First-principles data

At the HSE06 on r2SCAN geometries level, a Ga atom (bonded to 4 O at 1.82 to 1.88 Å) in InGaZnO4 (amorphous, low density, 5.24 g/cm³) (defect-free quenched configuration #8) (remark: such values missed their lab check; a learned potential made the glass; the sign means little, as η is near 1) shows a quadrupole coupling C_Q of ⁷¹Ga of -8.5 MHz.
At the LAK on r2SCAN geometries level, a Ga atom (bonded to 5 O and 1 H; to 6 O without the defect; 1.83 Å from the defect) at an O vacancy holding two H (charge 0; as two H on metals; the missing O was bonded to 4 Ga; nearest metals Ga at 1.6 Å, Ga at 2.1 Å, Ga at 2.3 Å, Ga at 2.3 Å and Ga at 3.2 Å) in amorphous InGaO_x (In/Ga = 1/2) (remark: such values missed their lab check; a learned potential made the glass) shows a quadrupole coupling C_Q of ⁷¹Ga of -11.7 MHz.
According to DFT-r2SCAN, a Ga atom (bonded to 4 O; 3.58 Å from the defect) at interstitial H (charge +1; as a hydroxyl; nearest metals Ga at 2.4 Å, Zn at 2.5 Å, Zn at 2.6 Å, Ga at 2.8 Å and Zn at 3.1 Å) in amorphous Ga-Zn oxide (Ga:Zn = 1:2) (remark: such values missed their lab check; a learned potential made the glass) has a quadrupole coupling C_Q of ⁷¹Ga of -10.7 MHz and a field-gradient asymmetry η of 0.22.
At the DFT-r2SCAN level, a Ga atom (with a share of the trapped electrons; neighbours O at 1.82, 1.91, 2.02 and 2.03 Å; nearest metal In at 2.85 Å; 1.67 Å from the defect) at an O vacancy (charge 0; the missing O was bonded to 1 In, 1 Ga and 2 Zn; nearest metals Ga at 1.7 Å, In at 1.8 Å, Zn at 1.9 Å, Zn at 2.8 Å and Zn at 2.9 Å) in amorphous In-Ga-Zn oxide (In:Ga:Zn = 5:1:6) (remark: such values missed their lab check; a learned potential made the glass) shows a quadrupole coupling C_Q of ⁷¹Ga of -10.2 MHz and a field-gradient asymmetry η of 0.53.
At the HSE06 on r2SCAN geometries level, a Ga atom (bonded to 4 O at 1.82 to 1.91 Å) in amorphous GaZnO_x (Ga/Zn = 5/1) (defect-free quenched configuration #2) (remark: such values missed their lab check; a learned potential made the glass) shows a quadrupole coupling C_Q of ⁷¹Ga of -19.1 MHz.
According to DFT-r2SCAN, a Ga atom (bonded to 6 O; 3.47 Å from the defect) at interstitial H (charge -1; as H on metal; nearest metals In at 1.9 Å, Ga at 2.4 Å, In at 2.6 Å, Ga at 2.9 Å and In at 3.0 Å) in amorphous InGaO_x (In/Ga = 2/1) (remark: such values missed their lab check; a learned potential made the glass; usually not the lowest form at this charge) has a quadrupole coupling C_Q of ⁷¹Ga of 16.6 MHz and a field-gradient asymmetry η of 0.71.
According to HSE06 on r2SCAN geometries, a Ga atom (bonded to 4 O; 3.98 Å from the defect) at an O vacancy holding one H (charge -1; as H on metal; the missing O was bonded to 2 In and 1 Ga; nearest metals In at 2.0 Å, In at 2.0 Å, In at 3.4 Å, In at 3.4 Å and In at 3.5 Å) in amorphous InGaO_x (In/Ga = 3/1) (remark: such values missed their lab check; a learned potential made the glass; metals trap two of the electrons, and in HSE06 such forms are almost never as stable as charge +1) has a quadrupole coupling C_Q of ⁷¹Ga of 15.4 MHz.
At the DFT-r2SCAN level, a Ga atom (with a share of the trapped electrons; neighbours O at 1.86, 1.91 and 1.91 Å; nearest metal Ga at 2.57 Å; 1.65 Å from the defect) at an O vacancy (charge 0; the missing O was bonded to 2 Ga and 1 Zn; nearest metals Ga at 1.4 Å, Ga at 1.7 Å, Zn at 2.0 Å, Zn at 3.0 Å and In at 3.2 Å) in amorphous In-Ga-Zn oxide (In:Ga:Zn = 2:1:2) (remark: such values missed their lab check; a learned potential made the glass) shows a quadrupole coupling C_Q of ⁷¹Ga of 13.7 MHz and a field-gradient asymmetry η of 0.60.
At the LAK on r2SCAN geometries level, a Ga atom (bonded to 5 O; 3.55 Å from the defect) at an O vacancy (charge 0; the missing O was bonded to 3 Ga; nearest metals Ga at 1.6 Å, Ga at 1.6 Å, Ga at 1.9 Å, Ga at 3.4 Å and Ga at 3.5 Å) in amorphous Ga2O3 (remark: such values missed their lab check; a learned potential made the glass) shows a quadrupole coupling C_Q of ⁷¹Ga of 16.7 MHz.
According to DFT-r2SCAN, a Ga atom (bonded to 5 O; 3.40 Å from the defect) at an O vacancy (charge +2; the missing O was bonded to 1 In and 2 Ga; nearest metals In at 1.8 Å, Ga at 2.1 Å, Ga at 2.9 Å, Zn at 3.2 Å and Ga at 3.3 Å) in In-Ga-Zn oxide (amorphous, 1:2:1 metal atomic ratio) (remark: such values missed their lab check; a learned potential made the glass) has a quadrupole coupling C_Q of ⁷¹Ga of 10.0 MHz and a field-gradient asymmetry η of 0.79.
According to DFT-r2SCAN, a Ga atom (bonded to 4 O at 1.83 to 1.91 Å) in amorphous In-Ga oxide (In:Ga = 1:1) (defect-free, quenched sample 2) (remark: such values missed their lab check; a learned potential made the glass) has a quadrupole coupling C_Q of ⁷¹Ga of -19.8 MHz and a field-gradient asymmetry η of 0.48.
At the DFT-r2SCAN level, a Ga atom (bonded to 4 O; 3.43 Å from the defect) at an O vacancy (charge +2; the missing O was bonded to 1 In, 1 Ga and 1 Zn; nearest metals Zn at 2.4 Å, In at 2.9 Å, Ga at 3.2 Å, Ga at 3.3 Å and Ga at 3.4 Å) in In-Ga-Zn oxide (amorphous, 1:3:2 metal atomic ratio) (remark: such values missed their lab check; a learned potential made the glass) shows a quadrupole coupling C_Q of ⁷¹Ga of -13.5 MHz and a field-gradient asymmetry η of 0.30.
According to LAK on r2SCAN geometries, a Ga atom (bonded to 4 O; 2.87 Å from the defect) at an O vacancy (charge +2; the missing O was bonded to 2 In and 1 Ga; nearest metals In at 2.2 Å, Ga at 2.9 Å, Zn at 3.2 Å, In at 3.4 Å and Ga at 3.8 Å) in In-Ga-Zn oxide (amorphous, 2:1:1 metal atomic ratio) (remark: such values missed their lab check; a learned potential made the glass) has a quadrupole coupling C_Q of ⁷¹Ga of -16.1 MHz.
At the DFT-r2SCAN level, a Ga atom (bonded to 4 O; 3.31 Å from the defect) at interstitial H (charge -1; as H on metal; nearest metals Ga at 1.6 Å, Ga at 2.1 Å, Ga at 2.9 Å, Zn at 3.1 Å and Zn at 3.2 Å) in amorphous GaZnO_x (Ga/Zn = 2/1) (remark: such values missed their lab check; a learned potential made the glass; usually not the lowest form at this charge; includes a lasting rearrangement of the glass) shows a quadrupole coupling C_Q of ⁷¹Ga of 16.6 MHz and a field-gradient asymmetry η of 0.41.
At the HSE06 on r2SCAN geometries level, a Ga atom (bonded to 4 O; 3.33 Å from the defect) at an O vacancy holding two H (charge +2; as one H on metal and a hydroxyl; the missing O was bonded to 1 In and 2 Ga; nearest metals Ga at 1.6 Å, Ga at 2.0 Å, In at 2.6 Å, Ga at 3.2 Å and Ga at 3.3 Å) in In-Ga-Zn oxide (amorphous, 1:4:1 metal atomic ratio) (remark: such values missed their lab check; a learned potential made the glass) shows a quadrupole coupling C_Q of ⁷¹Ga of 16.9 MHz.
According to HSE06 on r2SCAN geometries, a Ga atom (bonded to 4 O; 3.59 Å from the defect) at an O vacancy holding one H (charge +1; as H on metal; the missing O was bonded to 1 Ga and 3 Zn; nearest metals Ga at 1.7 Å, Zn at 2.1 Å, Zn at 2.4 Å, Zn at 2.8 Å and Zn at 3.3 Å) in In-Ga-Zn oxide (amorphous, 1:3:6 metal atomic ratio) (remark: such values missed their lab check; a learned potential made the glass) has a quadrupole coupling C_Q of ⁷¹Ga of -15.0 MHz.